The (10-10) surface of hexagonal zirconium nitride (ZrN) [P6_3/mmc] (d_slab = 11.0 Å) was studied in WC, where its density of states within about 0.2 eV of the Fermi level equals 0.376 states/eV per atom.
The (100) surface of orthorhombic ordered Ta0.25Nb0.75O2 [Cmmm] (d_slab = 6.9 Å) was studied in DFT (PBEsol), where its mean distance to the nearest neighbour equals 1.954 Å, its distance between the film's outermost nuclei equals 6.503 Å and its shortest distance between two atoms equals 1.868 Å.
Within DFT (PBEsol), cubic gallium phosphide is found to have a mean electronic relative permittivity of 10.61, a long-wavelength refractive index (mean over directions) of 3.258 and a birefringence (extraordinary less ordinary index) of 0.000. Measurements on it find an electronic permittivity of 9.11 (300 K) and a refractive index of 3.45 (zincblende, 298 K).
Within DFT (PBEsol), the (010) surface of orthorhombic TiTa [Cmmm] (d_slab = 9.2 Å) is found to have a surface energy of 2.29 J/m2.
The (10-10) surface of wurtzite zinc selenide [P6_3mc] (d_slab = 14.0 Å) was studied in PBE+D3(BJ) (remark: doubtful: it includes the strain energy of another functional's geometry), where its surface energy equals 0.50 J/m2. Experimentally, ZnSe (F-43m) has a surface energy of 0.6 J/m² ((110) face, fracture energy, fracture experiments).
Within PET-OMat-S (machine-learned potential), tetragonal PbSnSe2 [P4/nmm] is found to have a volume of 28.9 Å³/atom.
Within DFT (PBEsol), Pd substituting for Ni (next to 8 Ni and 4 Pt) in FePt2Ni5 [P4/mmm] (20% Pd) is found to have a density of states within about 0.4 eV of the Fermi level of 1.217 states/eV per atom, a spin polarisation near the Fermi level of -34.75 %, a net spin moment of the cell of 6.303 μB and a largest spin moment on one atom of 2.918 μB.
Within WC, the (11-20) surface of rhombohedral ordered In0.5Al0.5As0.5Sb0.5 [R3m] (d_slab = 7.9 Å) (remark: doubtful: it includes the strain energy of another functional's geometry) is found to have a surface energy of 0.38 J/m2.
Within DFT (PBEsol), the (100) surface of orthorhombic PtSi [Pnma] (11.2 Å film) is found to have a surface energy of 1.74 J/m2.
Within rigid-ion Morse (force field), ilmenite-type MgSnO3 [R-3] is found to have a volume of 11.5 Å³/atom.
Within DFT-LDA, the (100) surface of monoclinic Cu3In2AlO6 [C2/m] (d_slab = 14.3 Å) is found to have an electron affinity of 5.91 eV.
The (110) surface of tetragonal PbSn4Se5 [I4/mmm] (d_slab = 6.0 Å) was studied in DFT-LDA, where its calculated band gap equals 0.51 eV.
Within PET-MAD-S 1.6+D3(BJ) (machine-learned potential), TiSn3Si4S16 [I-4m2] is found to have a volume of 23.1 Å³/atom.
Within PET-OMat-S (machine-learned potential), a neutral potassium vacancy defect (Vac_K) in rhombohedral KScSTe [R3m] (28-atom supercell, referenced to the pure elements) is found to have a defect formation energy of 1.66 eV.
Within SevenNet-l3i5 (machine-learned potential), bromine at the sulfur position (Br_S) (3-fold site) in rhombohedral PbZnS2 [R3m] (on 1 of 14 sublattice sites) (remark: doubtful: it includes the strain energy of another functional's geometry) is found to have a substitution energy of -0.34 eV.
Within r2SCAN meta-GGA, a neutral In-on-Al antisite (next to 2 As, 2 P and 2 Sb) in Al3InPAs2Sb [Amm2] (32-atom cell) is found to have a mean outward shift of the defect site's first shell of neighbours of 0.137 Å and a largest shift of a host atom of 0.174 Å.
Within GFN1-xTB (tight binding), trigonal ordered Sn0.25Si0.5Ge0.25 [P3m1] is found to have a volume of 25.1 Å³/atom.
The (110) surface of Heusler MnNi2Sn (d_slab = 6.3 Å) was studied in DFT (PBE) (remark: doubtful: it includes the strain energy of another functional's geometry), where its surface energy equals 1.11 J/m2.
The (010) surface of orthorhombic SnSi2Ge3 [Imm2] (6.0 Å thick hydrogen-passivated film) was studied in DFT (PBEsol), where its ionization energy equals 4.21 eV.
Within DFT (PBEsol), a neutral H interstitial in 2H-SiC [P63mc] (48-atom cell) is found to have a largest shift of a host atom of 0.029 Å.
The (11-20) surface of MoP [P-6m2] (6.4 Å film) was studied in WC, where its density of states within about 0.2 eV of the Fermi level equals 0.755 states/eV per atom.
Within DFT (PBEsol), a neutral beryllium vacancy defect (Vac_Be) in monoclinic BeHgZn2Te4 [Pm] (32-atom supercell, referenced to the pure elements) is found to have a defect formation energy of 1.46 eV.
Within PBE+D3(BJ), a neutral lithium vacancy defect (Vac_Li) (next to 8 Li) in cubic Li3Pb [Fm-3m] (32-atom simulation cell, Pb-rich chemical potentials) (remark: doubtful: it includes the strain energy of another functional's geometry) is found to have a defect formation energy of 0.79 eV.
The (100) surface of ThCr2Si2-type ScCo2Si2 (d_slab = 3.7 Å) was studied in DFT (PBE), where its density of states within about 0.2 eV of the Fermi level equals 0.910 states/eV per atom.
monoclinic InGaAl4N6 [Pm] was studied in SevenNet-0+D3(BJ) (machine-learned potential), where its shear modulus (Hill average) equals 91.50 GPa, its Young's modulus (Hill average) equals 236.8 GPa, its highest zone-centre vibration of the computed cell equals 760.1 cm⁻¹ and its energy of mixing from GaAl2N3 and InAl2N3 in the Pm structure equals 12.84 meV/atom.
cubic barium zirconate [Pm-3m] was studied in DFT-LDA, where its calculated widest gap near the Fermi level equals 2.866 eV and its calculated gap between filled and empty levels equals 2.866 eV. Measurements on BaZrO3 (Pm-3m) find a band gap of 5.33 eV (cubic perovskite).
The (110) surface of orthorhombic ordered NiGe0.5Si0.5 [Pmm2] (d_slab = 4.6 Å) was studied in r2SCAN meta-GGA, where its density of states within about 0.2 eV of the Fermi level equals 0.376 states/eV per atom.
Within r2SCAN meta-GGA, the (110) surface of tetragonal TiNbCN [P4/mmm] (d_slab = 6.5 Å) is found to have a work function of 3.26 eV.
Within HSE06@PBE, a neutral O vacancy (site 3 of 4) in CdZn5O6 [R3] (24-atom cell) is found to have a calculated widest gap near the Fermi level of 1.925 eV and a calculated gap between filled and empty levels of 1.925 eV.
Within DFT (PBE), a neutral aluminum antisite on the arsenic site (Al_As) in zinc-blende aluminum arsenide [F-43m] (simulation box of 32 atoms) (remark: doubtful) is found to have a net spin moment of the cell of 1.99 μB.
A neutral hafnium antisite on the germanium site (Hf_Ge) (site 2 of 2) in orthorhombic HfSnGe2O8 [Cmm2] (simulation box of 24 atoms) was studied in r2SCAN meta-GGA, where its mean outward shift of the defect site's first shell of neighbours equals 0.114 Å and its largest shift of a host atom equals 0.151 Å.
Within DFT (PBEsol), cobalt at the ruthenium position (Co_Ru) (site 1 of 2) in beta-ruthenium tetraphosphide (on 1 of 6 sublattice sites) is found to have a lattice constant a of 4.696 Å, a lattice constant b of 7.058 Å, a lattice constant c of 7.489 Å, a mean distance from the doped site to its 6 nearest neighbours of 2.297 Å and a change in volume per atom of -1.130 %.